Simulation summary

We ran PBE+D3(BJ) on a Zn_{Ga} center in chalcopyrite CuGaSe2 (1/8 substitution) (remark: doubtful: it includes the strain energy of another functional's geometry) and found that its energy of substitution is 0.2 eV.